AsW (P6_3mc, hexagonal) | rev-vdW-DF2 | average DOS within approximately ±0.2 eV of the Fermi level 1.009 states/eV per atom | Fermi velocity averaged over the Fermi surface 3.315 10⁵ m/s
LiO2Sb (Pmma, orthorhombic), under biaxial strain of +1% in the (001) plane | PBE | lattice parameter along the a axis 4.256 angstrom | b 4.340 angstrom | lattice parameter c 6.218 angstrom | mass density 4.646 g cm⁻³ | mean nearest-neighbour (NN) spacing 2.035 angstrom | shortest center-to-vertex distance in the Sb coordination polyhedron 2.132 angstrom
ordered Cs0.5Rb0.5Ag2I3 (Amm2, orthorhombic) | PBEsol | lattice parameter along the a axis 5.799 angstrom | b 11.20 angstrom | lattice parameter c 13.99 angstrom | mass density 5.156 g cm⁻³ | mean nearest-neighbour (NN) spacing 2.971 angstrom | shortest center-to-vertex distance in the I coordination polyhedron 2.773 angstrom
Ge5SiN8 (I-4), -1% biaxial strain in the (001) plane | LDA | computed lowest direct band-gap energy E_dir 2.534 eV
Nb3O9Pb2Sn (P-3m1, trigonal), under biaxial strain of +1.6% in the (0001) plane | PBE | average DOS within approximately ±0.4 eV of the Fermi level 0.366 states/eV per atom | E_strained − E_unstrained 1.850 meV/atom | avg. in-plane stress (+ = tension) 1.902 GPa
ordered Sr0.5Ca0.5ZrO3 (P4/mmm, tetragonal) | r2SCAN | volume 14.1 Å3/atom
Al2HfO6Sr (P4/mmm, tetragonal), P = 6 GPa | PET-OMAD-S (machine-learned potential) (remark: without LO-TO splitting) | maximum zone-center phonon frequency (no LO-TO splitting) 875 cm-1
As2Te2Se, sheet | revPBE | ionization potential (IP) 4.81 eV